{"compound": "In₂O₇Ti₂", "space_group": "C2/m", "method": "r2SCAN+rVV10", "ρ [g/cm^3]": 4.86, "signed distance to the hull of all other phases (positive above) [meV/atom]": 56, "crystal binding energy relative to isolated atoms [eV per atom]": 5.85}
{"compound": "NbO₄Sb", "space_group": "P1̄", "method": "r²SCAN", "ρ [g/cm^3]": 5.54, "signed distance to the hull of all other phases (positive above) [meV/atom]": 42, "crystal binding energy relative to isolated atoms [eV per atom]": 5.63, "expt.": "NbO4Sb (stibiocolumbite, Pna21): density = 5.68 g/cm³"}